Simulation summary

AlN (aluminum nitride) (P63mc), ordered substitutional alloy with B occupying 1/6 of the Al sites, wurtzite phase, neutral Al5BN6 cell with P31m symmetry, under uniaxial tensile stress in the [0001] direction; r²SCAN (remark: not checked against measurements; earlier instabilities weren't tested; the crystal gives way abruptly); ideal tensile strength σ_ideal at the first Cauchy stress maximum: 28.1 GPa; engineering strain corresponding to the ideal tensile strength: 8.8 %
Si (Fd-3m), ordered substitutional alloy with Se occupying 1/16 of the Si sites, electrically neutral F-43m cell of Si15Se, tensile test along [111], fully relaxed apart from the imposed strain; RPBE (remark: not checked against measurements; the structure may change to another form before the highest stress; earlier instabilities weren't tested); ideal tensile strength σ_ideal at the first Cauchy stress maximum: 12.6 GPa; engineering strain corresponding to the ideal tensile strength: 15.9 %; Δσ_ideal/σ_ideal(pure host): -31.2 %
interstitial H at the Σ5 (310)[001] symmetric tilt grain boundary in bcc Mo, one H atom per 0.31 nm² of boundary, pulled along its normal at 0 K with the lateral lattice held, 52-site bicrystal 5.2 Å across at its narrowest with boundaries 13 Å apart; GGA-PBEsol (remark: not checked against measurements; usually a few % past an instability); ideal tensile strength (maximum normal stress): 27.6 GPa
GaAs (gallium arsenide) (F-43m), uniaxial tension along [111] superimposed on a constant hydrostatic pressure of 8 GPa, other stress components relaxed, stress and strain relative to the hydrostatic state; GGA-PBEsol (remark: not checked against measurements); ideal tensile strength σ_ideal at the first Cauchy stress maximum: 21.7 GPa; engineering strain corresponding to the ideal tensile strength: 22.5 %